DFT results

clean Si(100)-p(2×2) with buckled dimers, band of the symmetric Si-C stretch of CH3 bonded to Si (one mode per cell) at the reacting site after the step SiMe3Cl → SiMe3* + Cl*, in-plane cell area of 1.2 nm² by rev-vdW-DF2 (remark: the product may have lower forms) → d_avg of the bonds involved in the stretching mode 1.885 Å